Simulation summary

With PET-OMat-S (machine-learned potential), we obtain for Nb$_{4}$CN$_{3}$ [#164] a polycrystalline shear modulus in the Voigt-Reuss-Hill approximation of 158.5 GPa, an isotropic Young's modulus in the Voigt–Reuss–Hill (VRH) scheme of 406.4 GPa, an elastic constant C$_{11}$ of 527.1 GPa, an elastic constant C$_{12}$ of 209.0 GPa, an elastic constant C$_{13}$ of 188.8 GPa and an elastic constant C$_{33}$ of 569.1 GPa.

Calculations on Au$_{4}$Hf [#87] with MACE-MPA-0 (machine-learned potential) yield a polycrystalline shear modulus in the Voigt-Reuss-Hill approximation of 34.07 GPa, an isotropic Young's modulus in the Voigt–Reuss–Hill (VRH) scheme of 95.21 GPa, an elastic constant C$_{11}$ of 193.0 GPa, an elastic constant C$_{12}$ of 133.9 GPa, an elastic constant C$_{13}$ of 139.2 GPa and an elastic constant C$_{33}$ of 179.6 GPa.

Calculations on Al$_{4}$CoNiIr$_{2}$ [#65] with MACE-MPA-0 (machine-learned potential) yield a polycrystalline shear modulus in the Voigt-Reuss-Hill approximation of 101.4 GPa, an isotropic Young's modulus in the Voigt–Reuss–Hill (VRH) scheme of 262.6 GPa, a Poisson's ratio (Hill) of 0.295, an aggregate compressional wave velocity V$_{P}$ of 5.935 km s⁻¹, a polycrystalline transverse sound velocity of 3.202 km s⁻¹ and an elastic Debye temperature θ$_{D}$ of 454.9 K.

Calculations on AuRbS$_{2}$ [#47] with PET-OMat-S (machine-learned potential) yield a polycrystalline shear modulus in the Voigt-Reuss-Hill approximation of 8.95 GPa, an isotropic Young's modulus in the Voigt–Reuss–Hill (VRH) scheme of 23.82 GPa, a Poisson's ratio (Hill) of 0.331, an aggregate compressional wave velocity V$_{P}$ of 2.696 km s⁻¹, a polycrystalline transverse sound velocity of 1.355 km s⁻¹ and an elastic Debye temperature θ$_{D}$ of 146.4 K.